scalar-relativistic r2SCAN run on Hg + Bi system (two neutral atoms in free space), lowest-energy electronic state found finished: splitting between the two lowest-energy electron configurations found (R = 0.5 Å) = 0.35 eV, splitting between the two lowest-energy electron configurations found (R = 0.8 Å) = 0.34 eV, splitting between the two lowest-energy electron configurations found (R = 0.9 Å) = 0.69 eV, splitting between the two lowest-energy electron configurations found (R = 1.3 Å) = 0.01 eV, splitting between the two lowest-energy electron configurations found (R = 2 Å) = 0.81 eV, splitting between the two lowest-energy electron configurations found (R = 2.2 Å) = 0.33 eV
scalar-relativistic r2SCAN run on an isolated pair of neutral Au and Hg atoms, lowest electronic state found finished: splitting between the two lowest-energy electron configurations found (R = 1.5 Å) = 0.49 eV
scalar-relativistic r2SCAN run on Xe + Hf system (two neutral atoms in free space), lowest-energy electronic state found finished: splitting between the two lowest-energy electron configurations found (R = 0.45 Å) = 0.86 eV, splitting between the two lowest-energy electron configurations found (R = 0.5 Å) = 0.49 eV, splitting between the two lowest-energy electron configurations found (R = 0.6 Å) = 0.76 eV, splitting between the two lowest-energy electron configurations found (R = 1.2 Å) = 0.79 eV, splitting between the two lowest-energy electron configurations found (R = 1.3 Å) = 0.38 eV, splitting between the two lowest-energy electron configurations found (R = 1.4 Å) = 0.02 eV
scalar-relativistic r2SCAN run on Rh + Pt system (two neutral atoms in free space), lowest-energy electronic state found finished: splitting between the two lowest-energy electron configurations found (R = 1.1 Å) = 0.93 eV, splitting between the two lowest-energy electron configurations found (R = 1.2 Å) = 0.45 eV, splitting between the two lowest-energy electron configurations found (R = 1.3 Å) = 0.16 eV, splitting between the two lowest-energy electron configurations found (R = 1.4 Å) = 0.82 eV, splitting between the two lowest-energy electron configurations found (R = 1.6 Å) = 0.94 eV, splitting between the two lowest-energy electron configurations found (R = 1.8 Å) = 0.57 eV
scalar-relativistic r2SCAN run on Ne + Ir system (two neutral atoms in free space), lowest-energy electronic state found finished: splitting between the two lowest-energy electron configurations found (R = 0.3 Å) = 0.60 eV, splitting between the two lowest-energy electron configurations found (R = 0.35 Å) = 0.47 eV, splitting between the two lowest-energy electron configurations found (R = 0.4 Å) = 0.23 eV, splitting between the two lowest-energy electron configurations found (R = 0.45 Å) = 0.25 eV, splitting between the two lowest-energy electron configurations found (R = 0.6 Å) = 0.40 eV, splitting between the two lowest-energy electron configurations found (R = 0.7 Å) = 0.44 eV
scalar-relativistic r2SCAN run on V + Pb system (two neutral atoms in free space), lowest-energy electronic state found finished: splitting between the two lowest-energy electron configurations found (R = 1.8 Å) = 0.21 eV, splitting between the two lowest-energy electron configurations found (R = 2 Å) = 0.13 eV, splitting between the two lowest-energy electron configurations found (R = 2.2 Å) = 0.01 eV, splitting between the two lowest-energy electron configurations found (R = 2.4 Å) = 0.05 eV
scalar-relativistic r2SCAN run on K + Os system (two neutral atoms in free space), lowest-energy electronic state found finished: splitting between the two lowest-energy electron configurations found (R = 2.2 Å) = 0.26 eV, splitting between the two lowest-energy electron configurations found (R = 2.4 Å) = 0.23 eV
scalar-relativistic r2SCAN run on He + V system (two neutral atoms in free space), lowest-energy electronic state found finished: splitting between the two lowest-energy electron configurations found (R = 0.05 Å) = 0.72 eV, splitting between the two lowest-energy electron configurations found (R = 0.07 Å) = 0.83 eV, splitting between the two lowest-energy electron configurations found (R = 0.2 Å) = 0.25 eV, splitting between the two lowest-energy electron configurations found (R = 0.25 Å) = 0.24 eV, splitting between the two lowest-energy electron configurations found (R = 0.3 Å) = 0.49 eV, splitting between the two lowest-energy electron configurations found (R = 0.35 Å) = 0.57 eV
scalar-relativistic r2SCAN run on Co + Zn system (two neutral atoms in free space), lowest-energy electronic state found finished: splitting between the two lowest-energy electron configurations found (R = 1.3 Å) = 0.32 eV, splitting between the two lowest-energy electron configurations found (R = 1.4 Å) = 0.06 eV, splitting between the two lowest-energy electron configurations found (R = 1.5 Å) = 0.59 eV, splitting between the two lowest-energy electron configurations found (R = 1.6 Å) = 0.48 eV, splitting between the two lowest-energy electron configurations found (R = 1.8 Å) = 0.32 eV, splitting between the two lowest-energy electron configurations found (R = 2 Å) = 0.22 eV
scalar-relativistic r2SCAN run on an isolated pair of neutral Cl and Y atoms, lowest electronic state found finished: splitting between the two lowest-energy electron configurations found (R = 0.2 Å) = 0.72 eV, splitting between the two lowest-energy electron configurations found (R = 0.25 Å) = 0.47 eV, splitting between the two lowest-energy electron configurations found (R = 0.3 Å) = 0.29 eV, splitting between the two lowest-energy electron configurations found (R = 0.35 Å) = 0.24 eV, splitting between the two lowest-energy electron configurations found (R = 0.4 Å) = 0.97 eV, splitting between the two lowest-energy electron configurations found (R = 0.9 Å) = 0.64 eV
scalar-relativistic r2SCAN run on Fe + Sb system (two neutral atoms in free space), lowest-energy electronic state found finished: splitting between the two lowest-energy electron configurations found (R = 0.35 Å) = 0.25 eV, splitting between the two lowest-energy electron configurations found (R = 0.45 Å) = 0.54 eV, splitting between the two lowest-energy electron configurations found (R = 0.5 Å) = 0.64 eV, splitting between the two lowest-energy electron configurations found (R = 0.6 Å) = 0.16 eV, splitting between the two lowest-energy electron configurations found (R = 0.8 Å) = 0.52 eV, splitting between the two lowest-energy electron configurations found (R = 1 Å) = 0.19 eV
scalar-relativistic r2SCAN run on Al + Hg system (two neutral atoms in free space), lowest-energy electronic state found finished: splitting between the two lowest-energy electron configurations found (R = 0.25 Å) = 0.46 eV, splitting between the two lowest-energy electron configurations found (R = 0.35 Å) = 0.07 eV, splitting between the two lowest-energy electron configurations found (R = 0.5 Å) = 0.29 eV, splitting between the two lowest-energy electron configurations found (R = 0.8 Å) = 0.33 eV, splitting between the two lowest-energy electron configurations found (R = 0.9 Å) = 0.24 eV, splitting between the two lowest-energy electron configurations found (R = 1.1 Å) = 0.69 eV
scalar-relativistic r2SCAN run on an isolated pair of neutral P and Mn atoms, lowest electronic state found finished: splitting between the two lowest-energy electron configurations found (R = 1.3 Å) = 0.10 eV, splitting between the two lowest-energy electron configurations found (R = 1.4 Å) = 0.01 eV, splitting between the two lowest-energy electron configurations found (R = 1.5 Å) = 0.06 eV, splitting between the two lowest-energy electron configurations found (R = 1.6 Å) = 0.20 eV, splitting between the two lowest-energy electron configurations found (R = 1.8 Å) = 0.47 eV, splitting between the two lowest-energy electron configurations found (R = 2 Å) = 0.59 eV
scalar-relativistic r2SCAN run on Sr + Sb system (two neutral atoms in free space), lowest-energy electronic state found finished: splitting between the two lowest-energy electron configurations found (R = 0.3 Å) = 0.04 eV, splitting between the two lowest-energy electron configurations found (R = 0.35 Å) = 0.21 eV, splitting between the two lowest-energy electron configurations found (R = 0.4 Å) = 0.53 eV, splitting between the two lowest-energy electron configurations found (R = 0.45 Å) = 0.34 eV, splitting between the two lowest-energy electron configurations found (R = 0.5 Å) = 0.58 eV, splitting between the two lowest-energy electron configurations found (R = 0.6 Å) = 0.47 eV
scalar-relativistic r2SCAN run on Ni + Ge system (two neutral atoms in free space), lowest-energy electronic state found finished: splitting between the two lowest-energy electron configurations found (R = 1.3 Å) = 0.05 eV, splitting between the two lowest-energy electron configurations found (R = 1.4 Å) = 0.27 eV, splitting between the two lowest-energy electron configurations found (R = 1.5 Å) = 0.49 eV, splitting between the two lowest-energy electron configurations found (R = 1.6 Å) = 0.64 eV, splitting between the two lowest-energy electron configurations found (R = 1.8 Å) = 0.75 eV, splitting between the two lowest-energy electron configurations found (R = 2 Å) = 0.49 eV
scalar-relativistic r2SCAN run on an isolated pair of neutral Ni and Br atoms, lowest electronic state found finished: splitting between the two lowest-energy electron configurations found (R = 0.35 Å) = 0.97 eV, splitting between the two lowest-energy electron configurations found (R = 0.4 Å) = 0.52 eV, splitting between the two lowest-energy electron configurations found (R = 0.5 Å) = 0.63 eV, splitting between the two lowest-energy electron configurations found (R = 1 Å) = 0.99 eV, splitting between the two lowest-energy electron configurations found (R = 1.1 Å) = 0.22 eV, splitting between the two lowest-energy electron configurations found (R = 1.2 Å) = 0.97 eV
scalar-relativistic r2SCAN run on S + Sc system (two neutral atoms in free space), lowest-energy electronic state found finished: splitting between the two lowest-energy electron configurations found (R = 0.5 Å) = 0.48 eV, splitting between the two lowest-energy electron configurations found (R = 0.8 Å) = 0.15 eV, splitting between the two lowest-energy electron configurations found (R = 0.9 Å) = 0.36 eV, splitting between the two lowest-energy electron configurations found (R = 1 Å) = 0.20 eV, splitting between the two lowest-energy electron configurations found (R = 1.1 Å) = 0.19 eV, splitting between the two lowest-energy electron configurations found (R = 1.2 Å) = 0.08 eV
scalar-relativistic r2SCAN run on K + Cr system (two neutral atoms in free space), lowest-energy electronic state found finished: splitting between the two lowest-energy electron configurations found (R = 0.7 Å) = 0.09 eV, splitting between the two lowest-energy electron configurations found (R = 0.8 Å) = 0.99 eV, splitting between the two lowest-energy electron configurations found (R = 0.9 Å) = 0.17 eV, splitting between the two lowest-energy electron configurations found (R = 1 Å) = 0.56 eV, splitting between the two lowest-energy electron configurations found (R = 1.1 Å) = 0.11 eV, splitting between the two lowest-energy electron configurations found (R = 1.2 Å) = 0.17 eV
scalar-relativistic r2SCAN run on Mo + Ta system (two neutral atoms in free space), lowest-energy electronic state found finished: splitting between the two lowest-energy electron configurations found (R = 0.8 Å) = 0.81 eV, splitting between the two lowest-energy electron configurations found (R = 1.8 Å) = 0.28 eV, splitting between the two lowest-energy electron configurations found (R = 2 Å) = 0.14 eV
scalar-relativistic r2SCAN run on Li + Fe system (two neutral atoms in free space), lowest-energy electronic state found finished: splitting between the two lowest-energy electron configurations found (R = 0.1 Å) = 0.46 eV, splitting between the two lowest-energy electron configurations found (R = 0.125 Å) = 0.16 eV, splitting between the two lowest-energy electron configurations found (R = 0.15 Å) = 0.61 eV, splitting between the two lowest-energy electron configurations found (R = 0.9 Å) = 0.81 eV, splitting between the two lowest-energy electron configurations found (R = 1 Å) = 0.22 eV, splitting between the two lowest-energy electron configurations found (R = 1.1 Å) = 0.33 eV
scalar-relativistic r2SCAN run on an isolated pair of neutral Mo and In atoms, lowest electronic state found finished: splitting between the two lowest-energy electron configurations found (R = 2.6 Å) = 0.03 eV
scalar-relativistic r2SCAN run on K + Ru system (two neutral atoms in free space), lowest-energy electronic state found finished: splitting between the two lowest-energy electron configurations found (R = 1.4 Å) = 0.30 eV, splitting between the two lowest-energy electron configurations found (R = 1.5 Å) = 0.67 eV, splitting between the two lowest-energy electron configurations found (R = 1.6 Å) = 0.88 eV, splitting between the two lowest-energy electron configurations found (R = 1.8 Å) = 1 eV, splitting between the two lowest-energy electron configurations found (R = 2 Å) = 0.20 eV, splitting between the two lowest-energy electron configurations found (R = 2.2 Å) = 0.11 eV
scalar-relativistic r2SCAN run on Sc + Pb system (two neutral atoms in free space), lowest-energy electronic state found finished: splitting between the two lowest-energy electron configurations found (R = 1.4 Å) = 0.35 eV, splitting between the two lowest-energy electron configurations found (R = 1.5 Å) = 0.19 eV, splitting between the two lowest-energy electron configurations found (R = 1.6 Å) = 0.61 eV, splitting between the two lowest-energy electron configurations found (R = 1.8 Å) = 0.96 eV, splitting between the two lowest-energy electron configurations found (R = 2 Å) = 0.54 eV, splitting between the two lowest-energy electron configurations found (R = 2.2 Å) = 0.07 eV
scalar-relativistic r2SCAN run on an isolated pair of neutral P and Xe atoms, lowest electronic state found finished: splitting between the two lowest-energy electron configurations found (R = 0.25 Å) = 0.03 eV, splitting between the two lowest-energy electron configurations found (R = 0.3 Å) = 0.92 eV, splitting between the two lowest-energy electron configurations found (R = 0.35 Å) = 0.15 eV, splitting between the two lowest-energy electron configurations found (R = 0.4 Å) = 0.54 eV, splitting between the two lowest-energy electron configurations found (R = 0.45 Å) = 0.68 eV, splitting between the two lowest-energy electron configurations found (R = 0.5 Å) = 0.38 eV